Q: What does sX-LDA give for Si₃Ge₄ (space group C2/m)?
A: The calculated E_g is 0.74 eV.

Q: What does HSE06@PBE give for Mo₂ZnMgO₈ (space group P2) (sheared by +0.75% between the [010] and [001] axes)?
A: The calculated E_g is 4.22 eV.

Task: estimate the BEEF-vdW result for V₂ZrS (space group Cmcm) (constrained to the ZrTi₂S lattice).
Answer: calculated E_g 0.00 eV

Task: estimate the SCAN result for SrMg3PbN4 (space group P-1) (P1 order with 27% unlike pairs) (remark: doubtful: a label or description may not fit the structure that was computed).
Answer: calculated E_g 0.83 eV

Task: estimate the HSE06 result for WIn₃Sc₃O₁₂ (space group R3).
Answer: calculated E_g 4.48 eV

Task: estimate the DD-r2SCANH+SOC result for Cs₆H₂ClF₃ (space group Cm).
Answer: calculated E_g 6.06 eV

Q: What does mBEEF give for MgCd2Sn2Te5 (space group R-3m)?
A: The calculated E_g is 0.00 eV.

Q: What does HSE06+D3 give for C₆H₁₄S₅ (space group C2) (under 3 GPa pressure)?
A: The calculated E_g is 4.77 eV.

Q: What does HSE06 give for PrAlH6 (space group R-3m)?
A: The calculated E_g is 3.33 eV.

Q: What does HISS give for HfFe2 (space group Fd-3m)?
A: The calculated E_g is 0.00 eV.

Task: estimate the evGW0@r2SCAN result for CsCuC2 (space group P42/mmc).
Answer: calculated E_g 3.02 eV

Task: estimate the N12-SX result for CuInSe2 (space group P-4m2).
Answer: calculated E_g 0.67 eV
In the lab, CuInSe2 (chalcopyrite, I-42d) shows a band gap of 1.02 eV (300 K).

Q: What does LDA give for HfPdMn (space group I4mm) (remark: not the ground state)?
A: The calculated E_g is 0.00 eV.

Task: estimate the GW (G₀W₀@r2SCAN) result for Na2MnF6 (space group P-31m) (spins alternating (0001) planes).
Answer: calculated E_g 7.36 eV

Task: estimate the PBEsol+DMFT result for Rh₂PtMn (space group P4/mmm) (under 2.5 GPa pressure).
Answer: calculated E_g 0.00 eV

Task: estimate the HSE06 result for zinc-blende ZnO (sheared by +2.25% between the [110] and [001] axes).
Answer: calculated E_g 2.36 eV
Measurements on unstrained ZnO (zinc blende, F-43m) find a band gap of 3.27 eV.